First-principles data

hybrid DFT (HSE06) predicts that the (101) face of tetragonal intermetallic BaMg2Bi2 (space group I4/mmm) (8.8 Å thick) has a surface energy per unit area of 0.45 J/m².
DFT (r2SCAN) predicts that the (110) face of tetragonal intermetallic VRuGa (space group I4mm) (10.6 Å thick) has a surface energy per unit area of 1.80 J/m².
r2SCAN+SOC predicts that the (101) face of tetragonal strontium bismuth fluoride Sr2BiF2 (space group I4/mmm) (7.8 Å thick) has a surface energy per unit area of 0.67 J/m².
hybrid DFT (HSE06) gives the (11-20) face of rhombohedral intermetallic BaRh2Zn (space group R3m) (8.7 Å thick) (remark: doubtful: it includes the strain energy of another functional's geometry) a surface energy per unit area of 1.11 J/m².
rev-vdW-DF2 gives the (100) face of tetragonal intermetallic Pd4Au4Ag (space group I4/mmm) (8.4 Å thick) (remark: doubtful: it includes the strain energy of another functional's geometry) a surface energy per unit area of 1.66 J/m².
hybrid DFT (HSE06) predicts that the (110) face of cubic intermetallic MgZrPd2 (space group Fm-3m) (9.2 Å thick) (remark: doubtful: it includes the strain energy of another functional's geometry) has a surface energy per unit area of 1.37 J/m².
SevenNet-0 (machine-learned potential) predicts that the (100) face of tetragonal Sb2Sr2Te (space group I4/mmm) (6.4 Å thick) has a surface energy per unit area of 0.51 J/m².
DFT (r2SCAN) predicts that the (010) surface of CuFe2S3 (space group Pnma) (4.8 Å film) has a surface energy per unit area of 0.78 J/m².
EAM (force field) gives the (100) face of tetragonal intermetallic NiAu4 (space group I4/m) (9.5 Å thick) a surface energy per unit area of 1.32 J/m².
hybrid DFT (HSE06) predicts that the (110) face of monoclinic lanthanum niobium oxide LaNb2O6 (space group C2/m) (11.0 Å thick) (remark: doubtful: it includes the strain energy of another functional's geometry) has a surface energy per unit area of 0.64 J/m².
r2SCAN+SOC predicts that the (100) face of tetragonal AsBaSbZn2 (space group P4/nmm) (9.7 Å thick) (remark: doubtful: it includes the strain energy of another functional's geometry) has a surface energy per unit area of 0.50 J/m².
hybrid DFT (HSE06) predicts that the (10-10) face of trigonal AsS2Y3 (space group P-3m1) (13.6 Å thick) (remark: doubtful: it includes the strain energy of another functional's geometry) has a surface energy per unit area of 1.15 J/m².
DFT-PBEsol gives the (100) face of tetragonal intermetallic MoAl (space group P4/nmm) (8.0 Å thick) a surface energy per unit area of 2.77 J/m².
DFT (r2SCAN) gives the (100) face of monoclinic intermetallic Y3Pt2Ni (space group P21/m) (10.9 Å thick) a surface energy per unit area of 1.16 J/m².
hybrid DFT (HSE06) predicts that the (100) surface of SrAu2Al2 (space group P4/nmm) (4.4 Å film) (remark: doubtful: it includes the strain energy of another functional's geometry) has a surface energy per unit area of 0.90 J/m².
DFT-PBEsol gives the (101) surface of Hf4NbZn5 (space group P4/mmm) (13.0 Å film) a surface energy per unit area of 2.08 J/m².
hybrid DFT (HSE06) gives the (11-20) face of hexagonal intermetallic Ru3Ni (space group P-6m2) (8.0 Å thick) (remark: doubtful: it includes the strain energy of another functional's geometry) a surface energy per unit area of 3.32 J/m².
hybrid DFT (HSE06) predicts that the (110) face of cubic intermetallic Nb2VW (space group Fm-3m) (4.5 Å thick) (remark: doubtful: it includes the strain energy of another functional's geometry) has a surface energy per unit area of 2.72 J/m².
hybrid DFT (HSE06) gives the (10-10) face of hexagonal intermetallic Y2MnGa3 (space group P63/mmc) (9.5 Å thick) (remark: doubtful: it includes the strain energy of another functional's geometry) a surface energy per unit area of 1.12 J/m².
DFT-PBEsol predicts that the (110) surface of NbVRu2 (space group P4/mmm) (4.1 Å film) has a surface energy per unit area of 2.85 J/m².
DFT-PBEsol gives the (100) face of tetragonal intermetallic U2Co2Sn (space group P4/mbm) (7.2 Å thick) a surface energy per unit area of 1.88 J/m².
r2SCAN+D3(BJ)-ATM predicts that the (001) face of tetragonal intermetallic NbSn2 (space group I4/mmm) (13.9 Å thick) has a surface energy per unit area of 1.25 J/m².
WC predicts that the (001) face of orthorhombic intermetallic YScPd (space group Pnma) (12.5 Å thick) (remark: doubtful: it includes the strain energy of another functional's geometry) has a surface energy per unit area of 1.41 J/m².
DFT (r2SCAN) predicts that the (110) face of monoclinic scandium gold selenide Sc4AuSe3 (space group P2/c) (9.8 Å thick) has a surface energy per unit area of 1.11 J/m².